1. Be3Li6SiGe2 (Imm2): DFT (PBEsol) mean separation ⟨d⟩ between germanium and its 8 closest neighbors 2.513 Å